[r²SCAN+rVV10] CrVI4 (No. 74): enthalpy of formation = -0.71 eV per atom
[PBE] CsAcI4 (P2/c): enthalpy of formation = -1.57 eV per atom
[HSE06] Cs3Ho2F9 (No. 194): enthalpy of formation = -3.61 eV per atom
[r²SCAN] Na3LiFe4O8 (P4332): enthalpy of formation = -1.75 eV per atom
[HSEsol] chalcopyrite LiGaTe2 (No. 122): enthalpy of formation = -0.73 eV per atom
[PBE] SnO (No. 88): enthalpy of formation = -1.25 eV per atom; vs experimental value: SnO (P4/nmm): formation enthalpy = -285.8 kJ/mol (298 K)
[r²SCAN+rVV10] SbBrCl2 (P21/m): enthalpy of formation = -0.93 eV per atom
[r²SCAN] Be3SiB2 (No. 115): enthalpy of formation = -0.04 eV per atom